Zn substituting for Hf near the a-HfO2/a-InGa3Zn2O8 interface (5.6 Å deep in the a-HfO2 layer measured from interface 2, bonded to 7 O) was studied in HSE06 (remark: one site in one model; this method missed its lab check), where its isotropic O-17 hyperfine coupling constant of the atom with the largest spin density, charge state -1 equals -57.4 MHz.
a single Na adatom on the Au(111) surface was studied in transition-state theory on PBEsol with r2SCAN+rVV10's prefactor (remark: the same calculation in r2SCAN+rVV10 missed its lab check on barriers; only a scale, as the barrier is under 3 kT), where its hopping rate per path in the easiest direction at 25 °C equals 6.1e+11 s⁻¹, its hopping rate per path in the easiest direction at 100 °C equals 7.3e+11 s⁻¹, its hopping rate per path in the easiest direction at 250 °C equals 8.9e+11 s⁻¹ and its hopping rate per path in the easiest direction at 400 °C equals 9.9e+11 s⁻¹.
A surface Hf atom (bonded to 4 O, and to 2 O of the adsorbate; 0.9 Å below the adsorbate-free surface's top heavy atom) beside intact adsorbed RuO4 on bare monoclinic HfO2(001) (coverage 0.95 per nm²) was studied in HSE06 ΔSCF on r2SCAN+rVV10 geometries (remark: its lab check passed, but had no case like this; the surface is metastable, as it has a lower form; a bond of the surface opens; less sure for a transition metal in a compound), where its Hf 4f7/2 core-level shift with respect to the substrate line equals -0.05 eV.
An O atom (bonded to 2 In and 1 Ga at 1.84 to 2.18 Å) in amorphous In-Ga oxide (In:Ga = 1:2) (defect-free, quenched sample 5) was studied in LAK on r2SCAN geometries (remark: such values missed their lab check; a learned potential made the glass), where its oxygen-17 quadrupolar coupling C_Q equals 5.68 MHz.
A P dopant on a Ge site paired with an Y dopant on a Ge site in quartz-type GeO2 (charge +1, spin 1/2, about C1 symmetry, nucleus: O with 1 Ge at 1.81 Å and 1 Y at 2.48 Å, with the most spin) was studied in r2SCAN on HSE06 geometries (remark: a lower, rearranged state exists; in a test radical the isotropic part was over 25% off the all-electron value), where its ¹⁷O A_iso equals -97.1 MHz and its ¹⁷O dipolar hyperfine coupling T (A∥ = a_iso + 2T) equals -128 MHz.
Within r2SCAN+rVV10, the reaction H* + H* → H2(g) (recombinative desorption) at two top atoms that face each other across a trough (Si-H and Si-H) on H-covered Si(110) (1.25 nm² cell) (remark: this method missed its lab check on barriers) is found to have an activation energy E_a of 2.37 eV and an energy barrier of the reverse surface reaction, from adsorbed products of 0.11 eV.
An O atom (bonded to 2 In, 1 Ga and 1 Zn; 2.82 Å from the defect) at an O vacancy with one H 2.4 Å away (charge -1; as H on metal; the missing O was bonded to 2 In, 1 Ga and 1 Zn; the metals nearest to the vacant site are In at 1.7 Å, Ga at 1.9 Å, Zn at 2.3 Å, In at 2.6 Å and Zn at 3.4 Å) in amorphous indium gallium zinc oxide with an atomic ratio of In:Ga:Zn = 1:3:6 was studied in LAK on r2SCAN geometries (remark: such values missed their lab check; a learned potential made the glass; it may ionize in a larger cell; metals trap two of the electrons, and in HSE06 such forms are almost never as stable as charge +1), where its oxygen-17 quadrupolar coupling C_Q equals -1.98 MHz.
An O atom (bonded to 4 La at 2.35 to 2.54 Å; 2.4 Å from the defect's centre; 3.1 Å into the amorphous La2O3 from the interface) at an O vacancy (charge +2; 3.5 Å into the amorphous La2O3 from the interface) in a stack of amorphous La2O3/amorphous HfO2 heterostructure was studied in HSE06 (remark: one small model of the interface; includes a wider rearrangement of the stack), where its net charge on O from ground-state IAO population analysis equals -0.73 e.